Relaxed structures from a DFT study of Be on Ga's site at the Ga core of the Lomer edge dislocation in GaAs (F-43m)

They can include metastable forms and reference structures, such as a clean host or a free molecule. Learned potentials proposed many of the starting structures, and made any amorphous part.

The defect in the dipole's cell (As280BeGa279, net moment 1 μB), relaxed in r2SCAN:
560
Lattice="19.9079 -20.1493 -2.0116 19.9108 20.1493 1.9971 0 0 16.0337" pbc="T T T"
As 10.617 -5.256 -0.139
Ga 19.947 -18.002 -0.008
As 22.042 -16.566 -0.009
As 18.071 -16.508 -0.008
Ga 24.432 -12.289 -0.01
Ga 20.439 -12.248 -0.009
Ga 16.541 -12.133 -0.007
Ga 12.629 -11.968 -0.006
As 26.512 -10.889 -0.01
As 18.531 -10.75 -0.008
As 22.455 -10.814 -0.01
As 10.616 -10.662 -0.006
As 14.635 -10.668 -0.009
Ga 8.676 -6.625 -0.014
Ga 12.552 -6.626 -0.02
Ga 16.493 -6.555 -0.009
Ga 20.369 -6.474 -0.01
Ga 24.379 -6.469 -0.01
Ga 28.47 -6.381 -0.011
Ga 32.582 -6.381 -0.011
As 6.732 -5.219 -0.01
As 14.498 -5.22 -0.015
As 18.356 -5.035 -0.009
As 22.32 -5.027 -0.009
As 26.359 -4.976 -0.01
As 34.693 -4.976 -0.012
As 30.526 -4.856 -0.011
Ga 9.387 -1.292 -0.037
Ga 11.831 -1.296 -0.036
Ga 5.55 -0.825 -0.002
Ga 15.678 -0.826 -0.008
Ga 1.538 -0.742 -0.001
Ga 19.694 -0.743 -0.008
Ga 23.731 -0.697 -0.009
Ga 37.321 -0.697 -0.014
Ga 27.821 -0.618 -0.01
Ga 33.232 -0.618 -0.012
Ga 10.608 -4.061 1.943
As 19.55 -19.402 1.997
Ga 18.289 -15.091 1.996
Ga 22.256 -15.143 1.995
As 20.328 -13.671 1.995
As 24.348 -13.745 1.993
As 16.474 -13.512 1.997
Ga 18.529 -9.356 1.995
Ga 22.456 -9.368 1.994
Ga 26.501 -9.399 1.994
Ga 10.616 -9.316 1.997
Ga 14.616 -9.312 1.989
As 8.617 -7.989 1.985
As 12.615 -7.989 1.98
As 16.577 -7.927 1.994
As 20.472 -7.899 1.995
As 24.466 -7.931 1.994
As 28.512 -7.879 1.994
Ga 6.841 -3.865 1.995
Ga 14.384 -3.864 1.989
Ga 18.162 -3.624 1.996
Ga 22.133 -3.596 1.995
Ga 26.223 -3.52 1.994
Ga 34.829 -3.52 1.992
Ga 30.527 -3.361 1.993
As 8.796 -2.524 1.999
As 12.427 -2.527 2.002
As 5.116 -2.216 2.002
As 16.112 -2.216 1.997
As 20.052 -2.148 1.997
As 24.061 -2.117 1.996
As 36.989 -2.116 1.991
As 28.225 -2.022 1.994
As 32.827 -2.022 1.992
Ga 8.183 1.885 1.992
Ga 13.043 1.882 1.99
Ga 4.051 2.094 2.002
Ga 17.179 2.092 1.997
Ga 21.194 2.146 1.996
Ga 25.131 2.209 1.996
Ga 35.922 2.21 1.99
Ga 28.793 2.686 1.994
Ga 32.26 2.686 1.992
As 10.615 3.091 1.998
As 14.986 3.449 1.996
As 6.243 3.453 1.998
As 19.097 3.581 1.998
As 23.07 3.64 1.997
As 26.771 3.937 1.994
As 34.282 3.938 1.991
As 30.526 4.283 1.993
Ga 8.601 7.71 2
Ga 12.633 7.71 2
Ga 16.708 7.859 1.999
Ga 20.703 7.9 1.998
Ga 24.601 8.016 1.996
Ga 28.514 8.18 1.994
As 10.617 9.236 2
As 14.629 9.259 2
As 18.687 9.332 2
As 22.611 9.398 1.997
As 26.508 9.481 1.994
Ga 24.648 13.594 1.996
Ga 16.764 13.679 2
Ga 20.773 13.675 1.998
As 18.822 15.122 1.998
As 22.785 15.114 1.996
Ga 19.946 -18.001 4.001
As 22.041 -16.566 4
As 18.07 -16.507 4.001
Ga 24.433 -12.291 3.998
Ga 20.439 -12.248 3.999
Ga 16.54 -12.13 3.999
Ga 12.63 -11.969 4.002
As 26.513 -10.89 3.998
As 22.455 -10.815 3.998
As 10.616 -10.662 4.001
As 14.633 -10.662 3.995
As 18.531 -10.75 4
Ga 8.633 -6.669 4.001
Ga 12.594 -6.668 3.997
Ga 16.499 -6.56 3.999
Ga 20.371 -6.476 3.999
Ga 24.38 -6.47 3.998
Ga 28.47 -6.381 3.998
Ga 32.582 -6.381 3.997
As 10.614 -5.352 3.988
As 6.725 -5.222 4.005
As 14.504 -5.222 3.999
As 18.359 -5.037 4
As 22.322 -5.028 4
As 26.359 -4.976 3.998
As 34.692 -4.977 3.996
As 30.526 -4.856 3.997
Ga 9.395 -1.253 4.002
Ga 11.829 -1.254 4.003
Ga 5.547 -0.828 4.006
Ga 15.68 -0.828 4.001
Ga 1.536 -0.742 4.008
Ga 19.695 -0.743 4.001
Ga 23.731 -0.697 4
Ga 37.32 -0.697 3.995
Ga 27.821 -0.618 3.998
Ga 33.231 -0.618 3.996
As 7.747 0.516 4.004
As 13.481 0.514 4.003
As 3.673 0.692 4.008
As 17.557 0.691 4.002
As 21.589 0.746 4.001
As 25.625 0.82 4.001
As 35.428 0.821 3.994
As 29.282 1.348 3.998
As 31.77 1.348 3.997
Ga 10.616 4.619 4.002
Ga 6.404 4.898 4.003
Ga 14.826 4.895 4.001
Ga 18.884 5.004 4.002
Ga 22.853 5.057 4.001
Ga 26.682 5.311 3.999
Ga 34.371 5.312 3.996
Ga 30.527 5.584 3.997
As 8.582 6.204 4.004
As 12.65 6.203 4.004
As 16.791 6.401 4.003
As 20.814 6.476 4.002
As 24.667 6.637 4
As 28.518 6.844 3.998
As 32.536 6.845 3.995
Ga 10.617 10.741 4.005
Ga 14.641 10.75 4.004
Ga 18.686 10.779 4.004
Ga 22.612 10.792 4.001
Ga 26.526 10.837 3.992
As 16.677 12.217 4.004
As 20.669 12.249 4.002
As 24.564 12.222 3.999
As 12.63 12.27 4.004
Ga 22.978 16.525 4.001
Ga 19.009 16.554 4.002
As 21.089 18.002 4.001
As 19.551 -19.403 6.005
Ga 18.287 -15.088 6.005
Ga 22.256 -15.143 6.004
As 20.327 -13.671 6.004
As 24.348 -13.744 6.004
As 16.472 -13.507 6.006
Ga 18.531 -9.357 6.004
Ga 22.457 -9.369 6.002
Ga 26.502 -9.399 6.002
Ga 10.616 -9.323 6.008
Ga 14.625 -9.324 6.005
As 8.609 -8.006 6.011
As 12.623 -8.005 6.006
As 16.579 -7.928 6.005
As 20.474 -7.9 6.004
As 24.466 -7.931 6.003
As 28.513 -7.88 6.002
Ga 10.611 -4.036 6.008
Ga 6.839 -3.867 6.011
Ga 14.389 -3.867 6.006
Ga 18.164 -3.626 6.005
Ga 22.134 -3.596 6.004
Ga 26.224 -3.52 6.002
Ga 34.829 -3.52 6.001
Ga 30.526 -3.362 6.002
As 8.787 -2.519 6.009
As 12.439 -2.521 6.009
As 5.115 -2.217 6.012
As 16.114 -2.216 6.006
As 20.052 -2.148 6.005
As 24.062 -2.117 6.004
As 36.989 -2.117 5.999
As 28.225 -2.022 6.003
As 32.827 -2.022 6.001
Ga 8.181 1.897 6.01
Ga 13.046 1.896 6.008
Ga 4.05 2.094 6.012
Ga 17.18 2.093 6.006
Ga 21.195 2.147 6.006
Ga 25.132 2.209 6.005
Ga 35.921 2.21 5.999
Ga 28.793 2.687 6.002
Ga 32.259 2.686 6.001
As 10.615 3.095 6.009
As 6.24 3.458 6.01
As 14.99 3.455 6.009
As 19.098 3.581 6.007
As 23.071 3.641 6.006
As 26.771 3.938 6.003
As 34.281 3.939 6
As 30.526 4.284 6.002
Ga 8.601 7.709 6.009
Ga 12.633 7.709 6.009
Ga 16.707 7.856 6.008
Ga 20.703 7.899 6.006
Ga 24.602 8.018 6.002
Ga 28.513 8.18 6.001
As 10.617 9.236 6.009
As 14.629 9.258 6.008
As 18.686 9.331 6.008
As 22.61 9.398 6.005
As 26.51 9.486 5.998
Ga 24.641 13.588 6.004
Ga 16.763 13.678 6.008
Ga 20.77 13.673 6.007
As 18.82 15.121 6.006
As 22.781 15.112 6.005
Ga 19.946 -18.002 8.009
As 22.042 -16.566 8.008
As 18.071 -16.507 8.008
Ga 24.432 -12.289 8.007
Ga 20.439 -12.248 8.008
Ga 16.54 -12.13 8.012
Ga 12.63 -11.968 8.012
As 26.512 -10.889 8.007
As 22.454 -10.814 8.007
As 10.616 -10.662 8.016
As 14.633 -10.662 8.016
As 18.531 -10.75 8.01
Ga 8.634 -6.669 8.02
Ga 12.594 -6.669 8.015
Ga 16.5 -6.56 8.011
Ga 20.371 -6.476 8.008
Ga 24.381 -6.47 8.007
Ga 28.47 -6.381 8.006
Ga 32.582 -6.382 8.005
As 10.615 -5.352 8.029
As 6.725 -5.222 8.018
As 14.504 -5.222 8.013
As 18.36 -5.037 8.009
As 22.322 -5.028 8.008
As 26.359 -4.976 8.007
As 34.692 -4.977 8.005
As 30.526 -4.856 8.006
Ga 9.396 -1.253 8.017
Ga 11.829 -1.254 8.014
Ga 5.549 -0.828 8.017
Ga 15.681 -0.829 8.011
Ga 1.536 -0.743 8.017
Ga 19.696 -0.743 8.01
Ga 23.731 -0.698 8.008
Ga 37.321 -0.697 8.003
Ga 27.821 -0.619 8.007
Ga 33.231 -0.618 8.005
As 7.747 0.517 8.016
As 13.482 0.513 8.015
As 3.674 0.692 8.016
As 17.557 0.691 8.011
As 21.59 0.746 8.009
As 25.625 0.82 8.009
As 35.428 0.821 8.003
As 29.282 1.348 8.006
As 31.77 1.348 8.005
Ga 10.616 4.619 8.016
Ga 6.404 4.898 8.017
Ga 14.826 4.896 8.016
Ga 18.885 5.005 8.011
Ga 22.855 5.06 8.01
Ga 26.682 5.313 8.007
Ga 34.371 5.313 8.004
Ga 30.527 5.586 8.005
As 8.582 6.204 8.015
As 12.65 6.203 8.014
As 16.791 6.402 8.014
As 20.814 6.476 8.011
As 24.67 6.641 8.009
As 28.518 6.846 8.007
As 32.535 6.847 8.004
Ga 10.617 10.741 8.013
Ga 14.641 10.75 8.013
Ga 18.685 10.778 8.012
Ga 22.61 10.791 8.01
Ga 26.516 10.825 8.009
As 16.676 12.217 8.012
As 20.667 12.248 8.011
As 24.562 12.22 8.009
As 12.63 12.269 8.013
Ga 22.977 16.523 8.01
Ga 19.009 16.553 8.011
As 21.089 18.001 8.01
As 19.551 -19.403 10.014
Ga 18.289 -15.091 10.013
Ga 22.256 -15.143 10.012
As 20.327 -13.671 10.012
As 24.347 -13.743 10.011
As 16.474 -13.512 10.014
Ga 18.529 -9.356 10.014
Ga 22.455 -9.368 10.012
Ga 26.501 -9.398 10.011
Ga 10.616 -9.316 10.02
Ga 14.616 -9.312 10.022
As 8.617 -7.989 10.036
As 12.615 -7.989 10.032
As 16.578 -7.927 10.016
As 20.472 -7.899 10.013
As 24.466 -7.931 10.011
As 28.512 -7.879 10.011
Ga 6.842 -3.866 10.028
Ga 14.385 -3.865 10.023
Ga 18.163 -3.625 10.014
Ga 22.134 -3.596 10.012
Ga 26.224 -3.52 10.011
Ga 34.829 -3.52 10.009
Ga 30.527 -3.361 10.01
As 8.796 -2.523 10.019
As 12.428 -2.527 10.018
As 5.117 -2.216 10.021
As 16.113 -2.217 10.015
As 20.052 -2.148 10.014
As 24.062 -2.117 10.013
As 36.989 -2.117 10.008
As 28.225 -2.022 10.011
As 32.827 -2.022 10.009
Ga 8.184 1.886 10.028
Ga 13.044 1.881 10.027
Ga 4.051 2.094 10.021
Ga 17.18 2.092 10.016
Ga 21.194 2.147 10.014
Ga 25.132 2.209 10.013
Ga 35.921 2.21 10.007
Ga 28.793 2.686 10.01
Ga 32.259 2.686 10.009
As 10.616 3.091 10.02
As 14.986 3.449 10.022
As 6.243 3.453 10.021
As 19.098 3.581 10.016
As 23.07 3.641 10.014
As 26.771 3.938 10.011
As 34.281 3.938 10.008
As 30.526 4.284 10.009
Ga 8.601 7.71 10.018
Ga 12.633 7.71 10.018
Ga 16.708 7.859 10.017
Ga 20.703 7.9 10.015
Ga 24.602 8.018 10.015
Ga 28.513 8.18 10.012
As 10.617 9.236 10.018
As 14.629 9.259 10.017
As 18.687 9.332 10.017
As 22.611 9.399 10.015
As 26.51 9.486 10.019
Ga 24.642 13.588 10.015
Ga 16.763 13.678 10.016
Ga 20.771 13.673 10.015
As 18.82 15.121 10.015
As 22.782 15.112 10.015
Ga 10.608 -4.061 10.074
Ga 19.947 -18.002 12.018
As 22.042 -16.566 12.016
As 18.071 -16.508 12.017
Ga 24.432 -12.289 12.015
Ga 20.439 -12.248 12.017
Ga 16.542 -12.133 12.018
Ga 12.629 -11.968 12.02
As 26.512 -10.889 12.015
As 18.531 -10.75 12.018
As 22.455 -10.814 12.015
As 10.616 -10.662 12.023
As 14.635 -10.668 12.02
Ga 8.676 -6.625 12.036
Ga 12.553 -6.626 12.032
Ga 16.494 -6.555 12.019
Ga 20.369 -6.474 12.017
Ga 24.38 -6.469 12.015
Ga 28.47 -6.381 12.015
Ga 32.582 -6.381 12.014
As 6.732 -5.219 12.033
As 14.499 -5.22 12.028
As 18.356 -5.035 12.018
As 22.32 -5.027 12.017
As 26.359 -4.976 12.015
As 34.693 -4.976 12.014
As 30.526 -4.856 12.014
Ga 5.551 -0.825 12.025
Ga 15.679 -0.827 12.02
Ga 1.538 -0.742 12.025
Ga 19.695 -0.743 12.018
Ga 23.731 -0.697 12.017
Ga 37.321 -0.697 12.012
Ga 27.821 -0.618 12.015
Ga 33.232 -0.618 12.013
As 7.755 0.497 12.031
As 13.475 0.49 12.03
As 3.674 0.692 12.024
As 17.558 0.69 12.019
As 21.589 0.746 12.018
As 25.625 0.82 12.017
As 35.428 0.821 12.011
As 29.282 1.348 12.014
As 31.77 1.348 12.013
Ga 10.616 4.619 12.024
Ga 6.403 4.9 12.023
Ga 14.827 4.898 12.022
Ga 18.884 5.005 12.02
Ga 22.854 5.057 12.018
Ga 26.682 5.312 12.016
Ga 34.371 5.312 12.012
Ga 30.527 5.584 12.014
As 8.582 6.204 12.022
As 12.65 6.204 12.022
As 16.792 6.403 12.021
As 20.814 6.476 12.02
As 24.668 6.637 12.017
As 28.518 6.844 12.016
As 32.535 6.845 12.013
Ga 10.617 10.742 12.022
Ga 14.642 10.751 12.021
Ga 18.687 10.78 12.021
Ga 22.613 10.792 12.019
Ga 26.526 10.837 12.025
As 16.677 12.217 12.021
As 20.669 12.249 12.02
As 24.564 12.222 12.02
As 12.63 12.27 12.021
Ga 22.979 16.525 12.019
Ga 19.01 16.554 12.019
As 21.09 18.002 12.018
Ga 9.387 -1.292 12.057
Ga 11.831 -1.295 12.053
As 10.617 -5.257 12.155
As 19.551 -19.403 14.022
Ga 18.288 -15.091 14.021
Ga 22.256 -15.143 14.021
As 20.328 -13.671 14.021
As 24.347 -13.743 14.019
As 16.474 -13.512 14.022
Ga 18.529 -9.355 14.021
Ga 22.456 -9.368 14.02
Ga 26.501 -9.398 14.019
Ga 10.616 -9.311 14.025
Ga 14.619 -9.317 14.022
As 8.611 -7.994 14.028
As 12.623 -7.996 14.023
As 16.577 -7.927 14.022
As 20.473 -7.899 14.021
As 24.466 -7.931 14.019
As 28.512 -7.879 14.019
Be 10.595 -4.045 14.022
Ga 6.879 -3.836 14.029
Ga 14.342 -3.836 14.022
Ga 18.147 -3.623 14.021
Ga 22.128 -3.595 14.021
Ga 26.222 -3.52 14.019
Ga 34.831 -3.52 14.018
Ga 30.527 -3.361 14.018
As 8.922 -2.652 14.025
As 12.296 -2.66 14.027
As 5.133 -2.213 14.028
As 16.093 -2.215 14.023
As 20.042 -2.149 14.022
As 24.058 -2.117 14.021
As 36.992 -2.117 14.016
As 28.224 -2.022 14.019
As 32.828 -2.022 14.017
Ga 8.177 1.889 14.027
Ga 13.05 1.885 14.025
Ga 4.051 2.094 14.029
Ga 17.18 2.092 14.023
Ga 21.194 2.146 14.022
Ga 25.131 2.209 14.021
Ga 35.922 2.21 14.015
Ga 28.793 2.686 14.019
Ga 32.259 2.686 14.018
As 10.616 3.091 14.026
As 6.241 3.457 14.026
As 14.989 3.453 14.026
As 19.098 3.581 14.024
As 23.07 3.64 14.022
As 26.771 3.938 14.02
As 34.281 3.938 14.017
As 30.526 4.283 14.018
Ga 8.6 7.71 14.026
Ga 12.633 7.71 14.026
Ga 16.708 7.859 14.025
Ga 20.703 7.9 14.024
Ga 24.601 8.016 14.021
Ga 28.514 8.18 14.02
As 10.617 9.236 14.026
As 14.629 9.259 14.025
As 18.687 9.332 14.025
As 22.611 9.398 14.023
As 26.508 9.482 14.023
Ga 24.649 13.594 14.023
Ga 16.764 13.679 14.025
Ga 20.774 13.675 14.024
As 18.822 15.122 14.024
As 22.786 15.114 14.024
As 7.755 0.496 16.023
As 13.473 0.49 16.021
As 3.673 0.692 16.033
As 17.557 0.69 16.027
As 21.589 0.745 16.026
As 25.624 0.82 16.026
As 35.428 0.821 16.019
As 29.282 1.347 16.023
As 31.77 1.348 16.022
Ga 10.616 4.619 16.028
Ga 6.403 4.901 16.03
Ga 14.827 4.898 16.029
Ga 18.884 5.005 16.028
Ga 22.854 5.057 16.027
Ga 26.682 5.311 16.024
Ga 34.371 5.312 16.021
Ga 30.527 5.584 16.022
As 8.582 6.204 16.03
As 12.65 6.204 16.029
As 16.792 6.403 16.029
As 20.814 6.476 16.028
As 24.668 6.637 16.025
As 28.518 6.844 16.023
As 32.536 6.844 16.021
Ga 10.617 10.742 16.03
Ga 14.642 10.751 16.029
Ga 18.687 10.78 16.029
Ga 22.613 10.794 16.027
Ga 26.524 10.833 16.026
As 16.677 12.218 16.029
As 20.669 12.249 16.028
As 24.565 12.222 16.026
As 12.63 12.27 16.03
Ga 22.993 16.527 16.027
Ga 19.015 16.555 16.028
As 21.098 18.001 16.026
